Calculated properties

RbCaCO3F (P-6m2), constrained to the RbSrCO3F lattice
functional: DFT (LDA)
total (electronic + ionic) dielectric constant: 10.6

HfTiSnO6 (P312), at 1.5 gigapascals
functional: DFT-PBEsol
total (electronic + ionic) dielectric constant: 33.0

Ag2SnF6 (P-31m), on the lattice of Na2SnF6
functional: DFT-PBEsol
remark: doubtful
total (electronic + ionic) dielectric constant: 7.8

Cd2MgBeS2Se2 (Pm)
functional: DFT-r2SCAN
total (electronic + ionic) dielectric constant: 8.6

BaAlSnH (P3m1)
functional: DFT-PBEsol
remark: doubtful
total (electronic + ionic) dielectric constant: 20.7

rock-salt barium oxide (Fm-3m), at 8 gigapascals
functional: DFT-r2SCAN
total (electronic + ionic) dielectric constant: 35.4
lab value: BaO (Fm-3m) at ambient pressure: static permittivity = 34 (298 K)

KTlCu2Cl4 (I222)
functional: DFT-PBEsol
total (electronic + ionic) dielectric constant: 10.2

Mg3CdO2S2 (C2)
functional: DFT-r2SCAN
total (electronic + ionic) dielectric constant: 7.7